1. Ta3Os (Pm-3n, No. 223), uniaxial [110] strain of +1.5%: r2SCAN DOS within ~0.2 eV of EF 0.563 states/eV per atom, energy difference ΔE with respect to the unstrained lattice 3.165 meV/atom, stress along the uniaxial loading direction (positive for tension) 3.927 GPa